GGA-PBEsol run on Pd2Au3Cu2Si3 (P2/m) finished: mean distance from Cu to its 10 nearest neighbours = 2.648 Å